Simulation summary

We ran ωB97X-D3(BJ) on gaseous Ti(NEt2)4⁻ (doublet, anion of: tetrakis(diethylamido)titanium) and found that its zero-point energy is 15.068 eV.
We ran ωB97X-D3(BJ) on gaseous RuH(iPr-amd)(CO)2⁺ (doublet, cation of: dicarbonyl(N,N'-diisopropylacetamidinato)hydridoruthenium) and found that its zero-point energy is 7.419 eV.
We ran ωB97X-D3(BJ) on gaseous NbF5(thf)⁻ (doublet, anion of: pentafluoro(tetrahydrofuran)niobium) and found that its zero-point energy is 3.532 eV.
When gaseous Pt(CO)3(py) (name: tricarbonyl(pyridine)platinum) is calculated with ωB97X-D3(BJ), the zero-point energy is 3.105 eV.
When gaseous CrO2H(NMe2) (name: (dimethylamido)hydridodioxochromium) is calculated with ωB97X-D3(BJ), the zero-point energy is 2.672 eV.
We ran ωB97X-D3(BJ) on gaseous Pd(NH2)(hfac) (name: amido(hexafluoroacetylacetonato)palladium) and found that its zero-point energy is 2.565 eV.
When gaseous Hf(OMe)4(SMe2)⁻ (doublet, in loosely held pieces, anion of: (dimethyl sulfide)tetramethoxohafnium) is calculated with ωB97X-D3(BJ), the zero-point energy is 6.416 eV.
We ran ωB97X-D3(BJ) on gaseous V(NHMe)4⁻ (triplet, anion of: tetrakis(methylamido)vanadium) and found that its zero-point energy is 5.759 eV.